DFT results

amorphous InGaZnO4 with 6.9 OH per nm², band of the bend of OH bonded to two Zn (the lower in wavenumber of 2 such; 2 modes per cell) at the reacting site after the step O-MoO2Cl* + H2O → O-MoO2(OH)* + HCl (earlier: MoO2Cl2 binds at O-H and loses Cl as HCl), 1.2 nm² cell
functional: r2SCAN+rVV10
remark: not checked against measurements; one small patch, and a learned potential made the glass; the product may have lower forms
IR intensity per cell with the field normal to the surface: 31 km/mol

α-cristobalite SiO2(101) with a single-silanol density of 4.9 nm⁻², band of the antisymmetric Si-O stretch of O bonded to two Si (one mode per cell) at the reacting site after the step O-H* + SiMe3(OMe) → O-SiMe2(OMe)* + CH4, 1.6 nm² cell
functional: GGA-PBEsol
remark: not checked against measurements; the product may have lower forms; rough, from few k-points
in-plane IR intensity per cell (x + y): 130 km/mol

(0001)-oriented β-Si3N4 with 6.0 NH2 and 6.0 NH surface species per nm², band of the bend of NH bonded to two Si (the higher in wavenumber of 2 such; 2 modes per cell) at the reacting site after the step N-H* + N-Hf(NH2)3* → (N)2Hf(NH2)2* + NH3 (earlier: HfCl4 binds at N-H and loses Cl as HCl, then NH3 replaces the grafted group's Cl with NH2, releasing HCl (three times)), 1.5 nm² cell
functional: r2SCAN+rVV10
remark: not checked against measurements; the product may have lower forms
IR intensity per cell with the field normal to the surface: 13 km/mol

bare Si(111)-2×2 with adatoms, band of the Si-Si stretch of SiH bonded to two Cl and Si (mixed with the symmetric Si-Cl stretch of Cl bonded to Si; motion of the slab's own bonds; one mode per cell) at the reacting site after the step SiH2Cl2(g) → SiHCl2* + H* (at an adatom and the nearest rest atom (bare Si and bare Si)), 1.5 nm² cell
functional: r2SCAN+rVV10
remark: not checked against measurements; the product may have lower forms; less sure, as it couples to atoms that were held
IR intensity per cell with the field normal to the surface: 15 km/mol

bare Ru(0001), band of the in-plane vibration of H bonded to three Ru (the higher in wavenumber of 2 such; one mode per cell) at the reacting site before the step NMe2* + H* → HNMe2 (earlier: HNMe2 dissociates at a bond to H), 1.0 nm² cell
functional: rev-vdW-DF2
remark: not checked against measurements
IR intensity per cell with the field normal to the surface: 0.2 km/mol